When Mg₃Ti₂O₇ (Cmc2₁) is calculated with r²SCAN, the refractive indices for light polarised (along a) is 2.124, the refractive indices for light polarised (along b) is 2.192 and the refractive indices for light polarised (along c) is 2.177.
When Sr-åkermanite (Sr₂MgSi₂O₇) is calculated with r²SCAN, the refractive indices for light polarised (across c) is 1.643 and the refractive indices for light polarised (along c) is 1.656.
When La₄As₂O₄S₅ (P1) is calculated with r²SCAN, the refractive indices for light polarised (at θ = 87° from z and φ = −130° from x) is 2.320, the refractive indices for light polarised (at θ = 43° from z and φ = −37° from x) is 2.393 and the refractive indices for light polarised (at θ = 47° from z and φ = 136° from x) is 2.483.
When Rb₂S₅ (P2₁2₁2₁) is calculated with r2SCAN and r2SCAN+rVV10, the refractive indices for light polarised (along a) is 2.067, the refractive indices for light polarised (along b) is 1.928 and the refractive indices for light polarised (along c) is 1.954.
We ran r²SCAN on chalcopyrite Ga₀.₅Al₀.₅N and found that its refractive indices for light polarised (across c) is 2.191 and its refractive indices for light polarised (along c) is 2.188.
When C₂H₃InO₅ (I4̄2d) is calculated with r2SCAN and r2SCAN+rVV10, the refractive indices for light polarised (across c) is 1.613 and the refractive indices for light polarised (along c) is 1.651.
We ran r²SCAN on BaAg₂GeSeS₃ (P1) and found that its refractive indices for light polarised (at θ = 86° from z and φ = −135° from x) is 2.388, its refractive indices for light polarised (at θ = 53° from z and φ = 132° from x) is 2.533 and its refractive indices for light polarised (at θ = 37° from z and φ = −40° from x) is 2.600.
Experimentally, CaZn2Si2O7(H2O) (junitoite) has a refractive index of 1.664 (at 589 nm). We ran r²SCAN on junitoite (CaZn₂Si₂O₇·H₂O) and found that its refractive indices for light polarised (along a) is 1.681, its refractive indices for light polarised (along b) is 1.681 and its refractive indices for light polarised (along c) is 1.689.
When ordered Mg₀.₂₅Hg₀.₅Cd₀.₂₅S (I4̄2m) is calculated with r2SCAN and r2SCAN+rVV10, the refractive indices for light polarised (across c) is 2.513 and the refractive indices for light polarised (along c) is 2.464.
When Pb₁₅TiO₁₇ (Pmm2) is calculated with r2SCAN and r2SCAN+rVV10, the refractive indices for light polarised (along a) is 2.500, the refractive indices for light polarised (along b) is 2.518 and the refractive indices for light polarised (along c) is 2.386.
When NaYMgWO₆ (P2₁) is calculated with r²SCAN, the refractive indices for light polarised (at θ = 4° from z and φ = 180° from x) is 1.945, the refractive indices for light polarised (at θ = 86° from z and φ = 0° from x) is 1.998 and the refractive indices for light polarised (along b) is 2.009.
We ran r2SCAN and r2SCAN+rVV10 on ordered Sr₀.₅Ca₀.₅Te₀.₅Se₀.₅ (R3m) and found that its refractive indices for light polarised (across c) is 2.317 and its refractive indices for light polarised (along c) is 2.306.
When Bi₆ZnO₈(SO₄)₂ (C2) is calculated with r²SCAN, the refractive indices for light polarised (at θ = 86° from z and φ = 0° from x) is 1.981, the refractive indices for light polarised (along b) is 2.090 and the refractive indices for light polarised (at θ = 4° from z and φ = 180° from x) is 2.157.
We ran r²SCAN on AgCu₂VSe₄ (P4̄2m) and found that its refractive indices for light polarised (across c) is 2.714 and its refractive indices for light polarised (along c) is 2.572.
When Zn(NH₃)CO₃ (Pna2₁) is calculated with r2SCAN and r2SCAN+rVV10, the refractive indices for light polarised (along a) is 1.601, the refractive indices for light polarised (along b) is 1.582 and the refractive indices for light polarised (along c) is 1.513.
When Cu2AlBS4 (I-4) is calculated with r²SCAN, the refractive indices for light polarised (across c) is 2.618 and the refractive indices for light polarised (along c) is 2.582.